Calculated properties

* diamond cubic Si (Fd-3m), Au on Si's site, charge 0, spin 1/2, about C1 symmetry, nucleus: Si with 3 Si at 2.33 to 2.36 Å and 1 Au at 2.44 Å, with the most spin: HSE06 (remark: not the lowest state that a search found; the ground state is unsure) Voronoi spin population of the atom 0.216 electrons, integrated s spin density inside the atomic PAW sphere 0.012 electrons, p contribution to the site's PAW-sphere spin magnetisation 0.082 electrons, d-orbital spin population in the atom's PAW sphere 0.001 electrons
* 0°-aligned BN bilayer undergoing interlayer slip from Ab-Bc to Ab-Ca stacking, site letters run upward through the stack, cations lowercase and anions uppercase: optB86b-vdW (remark: not checked against measurements; sensitive to the choice of valence shells) shear-type domain boundary energy (Frenkel-Kontorova) 0.721 eV/nm, tensile domain wall energy (Frenkel-Kontorova model) 1.155 eV/nm, domain wall (DW) width (tensile type, Frenkel-Kontorova estimate) 10.83 nm
* CpAl(N(CH₃)₂)2 on Al/Ir-terminated IrAl(110): detailed balance with unit sticking on optB88-vdW//rev-vdW-DF2 (remark: the same calculation in rev-vdW-DF2 missed its lab check on binding energies) log10 of the rate constant for desorption in s⁻¹ at 200 °C -14.0, log10 of the rate constant for desorption in s⁻¹ at 300 °C -7.8, log10 of the rate constant for desorption in s⁻¹ at 400 °C -3.5
* amorphous HfO₂ surface with an OH density of 6.7 nm⁻², methoxo(methyl)bis(methylcyclopentadienyl)hafnium adsorbed on a full inhibitor layer of bis(dimethylamino)dimethylsilane (bound by SiMe2(NMe2)2 + H* → SiC4H12N* + C2H7N; 1.7 per nm²), less one molecule per cell,, 1.19 nm² slab cell, gas phase at 10 Pa: transition-state theory on r2SCAN+rVV10 (remark: not checked against measurements; one patch of a glass that a learned potential made; with estimated vibrations) log10(equilibrium coverage) of the molecularly adsorbed species at 250 °C, as a fraction of sites and with reactions neglected -2.3
* dissociative ionization of gaseous ClF by electron impact to form Cl⁺ + F + 2 e⁻: CCSD(T)//ωB97X-D3(BJ) (remark: not checked against measurements) 0 K thermochemical threshold energy 15.43 eV
* tetragonal polymorph of ZrO₂ (P42/nmc) with 6.25% of its cation sites taken by Y and 6.25% by Nb, no applied stress, one SQS realization with cell contents Zr₂₈Y₂Nb₂O₆₄: r2SCAN+rVV10 effective coordination number of oxygen 3.2, average first-shell bond length of O 2.145 angstrom
* sigma-5 (310)[001] symmetric tilt grain boundary in fcc Cu with Pd impurity, solute concentration at the boundary of 1 atom/0.81 nm²: r2SCAN (remark: only its sign was checked against measurements) ΔW_sep per solute atom (Rice-Wang), as-cleaved solute site, negative for embrittlement 0.39 eV, ΔW_sep (solute at its as-cleaved surface site) 0.08 J m-2
* ZnO(0001) (wurtzite, hydroxylated, 5.6 bridging OH/nm²), surface O atom (bonded to Zn, and to Sn of the adsorbate; accepting an H bond from O; 0.5 Å above the adsorbate-free surface's top heavy atom) beside the adsorbed product of the step O-H* + Sn(NMe2)4 → O-Sn(NMe2)3* + HNMe2, at a coverage of 0.92/nm²: r2SCAN+rVV10 (remark: the slab has an unscreened polarization field; the product may have lower forms) O–Zn bond length 1.92 angstrom, substrate–adsorbate bond distance d(O–Sn) 1.95 angstrom, length of the hydrogen bond accepted from oxygen, measured between H and the acceptor 1.92 angstrom
* hydrogen-terminated 4H-SiC(0001̄) surface, neutral O atom on C's site, calculated in a cell of 0.98 square nanometers: rev-vdW-DF2//r2SCAN+rVV10 (remark: r2SCAN+rVV10 missed its lab check; includes a rearrangement of the surface; other bonds change too) segregation energy from the fifth atomic layer to the top atomic layer (negative if favourable) -1.68 eV
* single Zr atom on free-standing ML 1H-WS₂ with one empty S column, at the relaxed adatom position: r2SCAN+rVV10 (remark: this method missed its lab check) out-of-plane distance from the center plane of the sheet 2.06 angstrom
* (0001)-oriented β-Si₃N₄ with 6.0 NH₂ and 6.0 NH surface species per nm², band of the antisymmetric Si-N stretch of NH bonded to two Si (one mode per cell) at the reacting site before the step N-H* + Hf(OMe)4 → N-Hf(OMe)3* + MeOH, cell covering 1.5 square nanometres: PBEsol (remark: not checked against measurements; less sure, as it couples to atoms that were held; rough, from few k-points) sum of the two in-plane components of the infrared intensity per cell 390 km/mol
* indium monoantimonide (F4̄3m, No. 216), P on Sb's site at the intrinsic stacking fault on (111), q = 0, with respect to the same defect in the bulk: PBEsol on rescaled r2SCAN geometries (VASP) (remark: not checked against measurements) site energy at 0.5 Å from the fault center toward the anion face (hexagonal stacking) 0.012 eV, E_site at d = 3.3 Å from the fault center (cation-face side, hexagonal layer) 0.012 eV, E_site (cubic stacking, 4.3 Å from the fault midplane toward the anion face) 0.009 eV
* α-cristobalite SiO2(101) with 4.9 single silanols per nm², O atom (in C3H9O3Si; bonded to C and Si; accepting an H bond from O; one of 3 alike) of the adsorbed product of the step O-H* + SiPh(OMe)3 → O-Si(OMe)3* + C6H6, coverage 0.61 per nm²: r2SCAN on r2SCAN+rVV10 geometries (remark: the product may have lower forms) ground-state Bader charge of O -1.38 e, atoms-in-molecules (AIM) charge on O with the core vacancy present and its charge counted -0.78 e, screening electrons gained by the adsorbate with the core hole (Bader count, which overstates charge transfer) 0.10, initial-state ΔBE(O 1s) range across like atoms (max − min) 0.41 eV
* free-standing (101) slab of tetragonal (P42/nmc) HfO₂ with 6 cation layers, indexed on a 3.6 × 3.6 × 5.2 Å cell, bare, doped with 1 Si for Hf per 45 Å² cell, dopants in the middle layers: one-shot HSE06 on r2SCAN+rVV10 orbitals and geometries (remark: not checked against measurements) energy of solution of silicon from α-cristobalite, releasing monoclinic HfO₂ 1.067 eV per Si
* Ba₅Ga₅Sn (P6̄m2, No. 187), structure optimized with r2SCAN: LAK product of bulk resistivity and electron mean free path for current along a, with constant mean free path 36.1 ×10⁻¹⁶ Ω m², product of bulk resistivity and electron mean free path for current along c, with constant mean free path 43.5 ×10⁻¹⁶ Ω m², constant-mean-free-path ρλ (harmonic mean over the three principal axes) 38.3 ×10⁻¹⁶ Ω m²
* wurtzite AlN with Sc on 4.17% of the cation sites, stress-free, one quasi-random Al46Sc2N48 cell, lowest unconstrained path found for polarization reversal in 48 formula units: PBEsol (remark: not checked against measurements) polarization switching barrier 85.5 meV per formula unit
* reaction SiCl4* → SiCl3* + Cl* on Si-terminated PtSi(011) (axes b < a < c) precovered with 15.8 Si per nm², 1.58 nm² of surface per periodic cell: r2SCAN+rVV10//rev-vdW-DF2 (remark: the same calculation in rev-vdW-DF2 missed its lab check on clean surfaces' barriers; the search may have missed a lower arrangement of the layer) activation energy (E_a) relative to the adsorbed reactant state 0.73 eV, E_a,app (from the gas-phase reactant) 0.28 eV, E_TS(covered) − E_TS(clean), both relative to the gas phase 0.16 eV
* one Co atom on free-standing monolayer h-BN with a four-atom hole (one N and its three neighbours), where it lands: r2SCAN+rVV10 (remark: this method missed its lab check) out-of-plane distance from the center plane of the sheet 0.03 angstrom
* a-In–Ga–Zn–O with cation ratio In:Ga:Zn = 5:1:3, In atom (bonded to 6 O; 3.91 Å from the defect) at interstitial H (charge +1; as a hydroxyl; nearest metals In at 2.3 Å, In at 2.5 Å, In at 2.6 Å, Ga at 2.6 Å and In at 3.2 Å): LAK on r2SCAN geometries (remark: such values missed their lab check, which had only other elements; a learned potential made the glass) ¹¹⁵In C_Q -101 MHz
* two-atom system of uncharged Ar and Cd in free space, most stable electronic state found: scalar-relativistic r2SCAN (remark: the basis may hold a barely bound electron too tightly) excitation energy from the lowest to the next electron configuration found at 0.45 Å 0.76 eV
* zinc-blende boron monophosphide, Siᵢ, charge state q = 0: HSE06 (partly with r2SCAN force constants) + T-matrix and Boltzmann transport (remark: the same calculation in r2SCAN missed its lab check; from a small supercell, whose images affect the defect strongly) defect density threshold for 10% suppression of κ_ph at T = 300 K 1.7e+18 cm⁻³, defect density threshold for 50% suppression of κ_ph at T = 300 K 3.3e+19 cm⁻³
* hydrogen interstitial (H_i) in low-density amorphous InGaZnO₄, density 5.24 g/cc, N = 168 atoms, sample 5: HSE06 (remark: a learned potential made the glass; not checked against measurements; the RPA puts such levels lower in energy) level depth E_C − ε(+1/-1) with each charge at its own most stable site (charge -1 limited to the hydride form) -0.68 eV, (+1/-1) charge transition level below the conduction band minimum, between the most stable site of each charge state -0.41 eV
* interstitial F at the coincidence interface of Si-terminated CoSi2(111) with two sheets of graphene, a single solute atom per 1.10 nm², 3:7 in-plane cell ratio, misoriented by 10.9°, graphene strained 0.1%/0.1%: rev-vdW-DF2 (remark: the same calculation in r2SCAN missed its lab check; an idealized interface, with no sites tried inside the graphene) effect of solute on work of separation, per solute atom, Rice-Wang (positive = cohesion-enhancing, negative = embrittling), CoSi₂-side fracture surface carrying the solute -0.60 eV
* AlH(CH3)I adsorbed on Al-terminated Al3Ta(110): r2SCAN+rVV10//rev-vdW-DF2 (remark: the same calculation in rev-vdW-DF2 missed its lab check) chemisorption or physisorption energy (negative if bound) -2.32 eV, ΔE_f [Al(s), CH₄(g), HI(g), H₂(g) reference] -2.16 eV
* Pd₅AgP (P4/mmm, No. 123): LAK (remark: not checked against measurements) G/A (ballistic) across (001) 0.577 ×10¹⁵ S/m², G/A (ballistic) across (100) 0.519 ×10¹⁵ S/m², G/A (ballistic) across (110) 0.557 ×10¹⁵ S/m², G/A (ballistic) across (101) 0.545 ×10¹⁵ S/m², G/A (ballistic) across (111) 0.555 ×10¹⁵ S/m², ballistic conductance per area, mean over all planes 0.553 ×10¹⁵ S/m²
* Sn-doped polar orthorhombic (Pca2_1) Hf₀.₅Zr₀.₅O₂ with Sn on 6.25% of the cation sites and uncompensated vacancies on 1.56% of the O sites, stress-free, single Hf₁₅Zr₁₅Sn₂O₆₃ special quasirandom structure, lowest-barrier path found without constraints for polarization reversal in 32 formula units: r2SCAN+rVV10 (remark: the saddle is unconfirmed) volume per cation at the transition state 36.05 Å^3, calculated bandgap (at the transition state) 3.65 eV
* Mo-substitutional Mg in freestanding ML 2H-MoTe₂: HSE06 (remark: such values missed their lab check) (0/+1) level relative to the valence band maximum -0.04 eV, (0/+1) level's depth below the conduction band minimum 1.61 eV, charge-state transition energy E(+1/0) on the absolute vacuum scale -5.26 eV, (-1/0) level relative to the valence band maximum 0.64 eV, (-1/0) level's depth below the conduction band minimum 0.93 eV, charge-state transition energy E(0/-1) on the absolute vacuum scale -4.58 eV
* ruthenium (0001) surface with an ordered (2×2) oxygen adlayer in hcp hollows at 1/4 monolayer coverage, reaction Hf(NMe2)4 → Hf(NMe2)3* + NMe2* (Hf(NMe2)4 = tetrakis(dimethylamido)hafnium), 1.01 nm² slab cell, gas phase at 10 Pa: transition-state theory on optB88-vdW//r2SCAN+rVV10 (remark: r2SCAN+rVV10 missed its lab check on sticking probabilities; crowded by its periodic images; the saddle may be that of another motion) log10(k/s⁻¹) from the adsorbed state at 250 °C 9.8
* zinc blende AlN doped with Si on 18.8% of cation sites, charge-compensated by cation vacancies on 6.25% of cation sites, no applied stress, one SQS realization with cell contents Al₃₆Si₉N₄₈: LDA (remark: not checked against measurements) a lattice parameter 4.307 angstrom
* AlN(0001) with 75% of the surface Al atoms bearing NH₂ and 25% bearing NH₃, tetrakis(tert-butoxo)hafnium adsorbed, cell footprint 1.00 nm²: transition-state theory on optB88-vdW//r2SCAN+rVV10 (remark: not checked against measurements; crowded by its periodic images; the polar slab has an unscreened field) activation energy for molecular desorption from the Arrhenius equation at 250 °C 1.39 eV, log10 of the rate constant for non-dissociative desorption in s⁻¹ at 150 °C 2.7, log10 of the rate constant for non-dissociative desorption in s⁻¹ at 250 °C 5.9, log10 of the rate constant for non-dissociative desorption in s⁻¹ at 350 °C 8.1, log10 of the rate constant for non-dissociative desorption in s⁻¹ at 450 °C 9.6
* MoAl₄ (Cm, No. 8), at the r2SCAN equilibrium geometry, lattice constants ordered c < a < b: r2SCAN + Boltzmann transport with a constant mean free path (remark: not checked against measurements) orbital MR (B ⊥ I, Bλ = 100 T nm, three-axis average) 1.1 %, orbital MR (B ⊥ I, Bλ = 1000 T nm, three-axis average) 40 %, longitudinal orbital MR (three-axis average, field × mean free path = 100 T nm) 0.41 %, longitudinal orbital MR (three-axis average, field × mean free path = 1000 T nm) 13 %
* an isolated pair of neutral Al and In atoms, lowest electronic state found, head-on collision, by centre-of-mass energy: scalar-relativistic CCSD(T) (remark: not checked against measurements) closest-approach distance at 1 eV 1.999 angstrom, closest-approach distance at 3 eV 1.847 angstrom, closest-approach distance at 10 eV 1.587 angstrom, closest-approach distance at 30 eV 1.302 angstrom, closest-approach distance at 100 eV 1.015 angstrom, closest-approach distance at 300 eV 0.781 angstrom